DFT (LDA) gives the neutral Hg_Se defect in Cd1 Hg1 Se1 Te1 (P3m1, No. 156) (supercell of 36 atoms) a total spin moment per cell of 0.000 μB and a maximum spin magnetic moment on a single atom of 0.000 μB. WC gives the Fe_Co defect in Cl2 Co1 H4 O2 (C2/m, No. 12) (substituted fraction x = 1/4) a total spin moment per cell of 13 μB and a maximum spin magnetic moment on a single atom of 3.546 μB. DFT-PBE predicts that the Bi_Ge defect in Ca4 Ge1 Si1 (P4/mmm, No. 123) (substituted fraction x = 1/4) (remark: doubtful) has a total spin moment per cell of 0.001 μB and a maximum spin magnetic moment on a single atom of 0.000 μB. PBEsol+U gives the Pb_Na defect in Mn1 Na1 O2 (P2/c, No. 13) (substituted fraction x = 1/8) (remark: doubtful: the moment doesn't fit the electron count, so bands are partly filled on this k-mesh) a total spin moment per cell of 0.605 μB and a maximum spin magnetic moment on a single atom of 4.033 μB. DFT-HSE06 predicts that the neutral Va_As defect (next to 1 Ga and 3 In) in As1 Ga1 In1 Sb1 (P3m1, No. 156) (supercell of 32 atoms) (remark: doubtful) has a total spin moment per cell of 0.000 μB and a maximum spin magnetic moment on a single atom of 0.000 μB. DFT-PBE predicts that the neutral Nb_Na defect in ilmenite-type NaNbO3 (supercell of 40 atoms) has a total spin moment per cell of 2 μB and a maximum spin magnetic moment on a single atom of 1.155 μB. DFT-PBE gives a neutral H interstitial in BaSr3F8 (Pm-3m) (24-atom cell) a total spin moment per cell of 1 μB and a maximum spin magnetic moment on a single atom of 0.256 μB. DFT (LDA) gives S substituting for As in GaAlPAs (P3m1) (1 in 9) (remark: doubtful) a total spin moment per cell of 0.001 μB and a maximum spin magnetic moment on a single atom of 0.000 μB. vdW-DF-cx predicts that the neutral Va_N defect (next to 3 Si) in N8 Si5 Zr1 (I-4, No. 82) (supercell of 28 atoms) has a total spin moment per cell of 1 μB and a maximum spin magnetic moment on a single atom of 0.415 μB. DFT-r2SCAN gives the F_O defect (next to 1 Sc and 2 Ta) in O4 Sc1 Ta1 (I-4m2, No. 119) (with 25% fluorine) (remark: doubtful: the moment doesn't fit the electron count, so bands are partly filled on this k-mesh) a total spin moment per cell of 0.551 μB and a maximum spin magnetic moment on a single atom of 0.416 μB. mBJ predicts that the neutral Va_Ge defect (site 5 of 6) in Ge1 Si1 (Cm, No. 8) (supercell of 36 atoms) (remark: doubtful) has a total spin moment per cell of 0.223 μB and a maximum spin magnetic moment on a single atom of 0.166 μB. mBJ predicts that the Hg_Al defect in Al1 N3 Sc2 (Immm, No. 71) (-1.5% biaxial strain in the (001) plane (cubic {110}), 1 in 5 substituted) (remark: doubtful) has a total spin moment per cell of 1 μB. DFT-PBE predicts that a neutral K vacancy in K2MnV2O7 (P-421m) (24-atom cell) has a total spin moment per cell of 9 μB and a maximum spin magnetic moment on a single atom of 4.551 μB. DFT-PBE gives the Cu_Zn defect in Mg5 O6 Zn1 (P2/m, No. 10) (substituted fraction x = 1/4) a total spin moment per cell of 1 μB and a maximum spin magnetic moment on a single atom of 0.595 μB. DFT-PBE gives the Ge_Al defect in Al1 O3 Y1 (R32, No. 155) (substituted fraction x = 1/8) a total spin moment per cell of 0.999 μB and a maximum spin magnetic moment on a single atom of 0.310 μB. vdW-DF-C09 gives the S_Cl defect (site 4 of 8) in Cl8 Mg1 Zn3 (P1, No. 1) (substituted fraction x = 1/16) a total spin moment per cell of 1 μB and a maximum spin magnetic moment on a single atom of 0.777 μB. DFT (LDA) predicts that the neutral B_i defect in As3 B1 Ga2 (P3m1, No. 156) (supercell of 24 atoms) (remark: doubtful) has a total spin moment per cell of 0.137 μB and a maximum spin magnetic moment on a single atom of 0.041 μB. DFT-PBE gives the neutral Va_Zn defect (site 1 of 3) in Mg1 Se2 Zn1 (P3m1, No. 156) (supercell of 36 atoms) (remark: doubtful: the moment doesn't fit the electron count, so bands are partly filled on this k-mesh) a total spin moment per cell of 1.893 μB and a maximum spin magnetic moment on a single atom of 0.300 μB. DFT-PBEsol predicts that Pb substituting for Cr in LiCrS2 (C2/m) (1 in 8) (remark: doubtful: the moment doesn't fit the electron count, so bands are partly filled on this k-mesh) has a total spin moment per cell of 2.886 μB and a maximum spin magnetic moment on a single atom of 2.712 μB. PBEsol+D3 gives a neutral Ga vacancy in GaBP2 (R3m) (28-atom cell) (remark: doubtful) a total spin moment per cell of 0.232 μB and a maximum spin magnetic moment on a single atom of 0.019 μB. PBE+D3(BJ) gives Si substituting for Al (site 2 of 4) in Al4Se3S (P3m1) (1 in 16) (remark: doubtful) a total spin moment per cell of 0.111 μB and a maximum spin magnetic moment on a single atom of 0.004 μB. DFT-PBE gives the neutral As_i defect in As5 Ga3 In2 (P1, No. 1) (supercell of 30 atoms) (remark: doubtful: the moment doesn't fit the electron count, so bands are partly filled on this k-mesh) a total spin moment per cell of 0.778 μB and a maximum spin magnetic moment on a single atom of 0.345 μB. DFT (LDA) predicts that the N_S defect (next to 2 Zn) in Cd2 Mg1 O2 S2 Zn1 (Amm2, No. 38) (substituted fraction x = 1/8) (remark: doubtful: the moment doesn't fit the electron count, so bands are partly filled on this k-mesh) has a total spin moment per cell of 0.718 μB and a maximum spin magnetic moment on a single atom of 0.308 μB. DFT-PBEsol predicts that the neutral B_As defect (site 1 of 3) in Al1 As2 B1 (I2_12_12_1, No. 24) (supercell of 32 atoms) (remark: doubtful: the k-mesh, or the interpolation on it, may be too coarse) has a total spin moment per cell of 0.071 μB and a maximum spin magnetic moment on a single atom of 0.015 μB. DFT-PBEsol gives the Ge_P defect in zircon-type ScPO4 (substituted fraction x = 1/6) (remark: doubtful: the moment doesn't fit the electron count, so bands are partly filled on this k-mesh) a total spin moment per cell of 0.766 μB and a maximum spin magnetic moment on a single atom of 0.067 μB. LAK gives the Br_Se defect (next to 2 Hf and 1 Pt) in Hf1 Pt1 S2 Se2 (Pm, No. 6) (substituted fraction x = 1/8) (remark: doubtful) a total spin moment per cell of 0.334 μB and a maximum spin magnetic moment on a single atom of 0.151 μB. MS2 gives the N_O defect (next to 3 Hf) in Hf1 O4 Ti1 (Pmma, No. 51) (with 12.5% nitrogen) a total spin moment per cell of 1 μB and a maximum spin magnetic moment on a single atom of 0.287 μB. DFT (LDA) gives the In_Si defect (site 1 of 2) in Ge2 N8 Si3 Sn1 (C2, No. 5) (substituted fraction x = 1/6) a total spin moment per cell of 0.965 μB and a maximum spin magnetic moment on a single atom of 0.085 μB. DFT (LDA) gives the Ta_W defect (site 4 of 4) in S5 Se3 W4 (P3m1, No. 156) (substituted fraction x = 1/12) (remark: doubtful) a total spin moment per cell of 0.002 μB and a maximum spin magnetic moment on a single atom of 0.001 μB. DFT-r2SCAN gives the In_Ge defect in Ge1 Mg1 O3 (C2/m, No. 12) (with 16.7% indium) a total spin moment per cell of 1 μB and a maximum spin magnetic moment on a single atom of 0.505 μB. PBE+D3(BJ) gives Ge substituting for Ga (site 1 of 4) in Ga4Se3S (P3m1) (1 in 16) (remark: doubtful: the moment doesn't fit the electron count, so bands are partly filled on this k-mesh) a total spin moment per cell of 0.556 μB and a maximum spin magnetic moment on a single atom of 0.076 μB. DFT-PBE gives the neutral Va_Ni defect in fcc Ni (supercell of 27 atoms) (remark: doubtful: the k-mesh, or the interpolation on it, may be too coarse) a total spin moment per cell of 16.95 μB.